Calculated properties

Ti substituting for Co at the coincidence interface of Si-terminated CoSi2(111) with Ti(0001), preferred site, one solute per 0.86 nm², interface cell of 7:12 surface cells, relative rotation 10.9°, strain applied to Ti -2.2% and -2.2%
functional: r²SCAN
remark: an idealized interface, with no sites tried inside the Ti; the partner has distorted; the host has moments that may be an artifact; the interface was relaxed in a higher electronic state
minimum Ti-Si distance from the solute: 2.44 Å
minimum Ti-Co distance from the solute: 2.56 Å
Q_Bader(Ti solute): 1.23 e
V_Voronoi of the Ti solute: 11.2 Å^3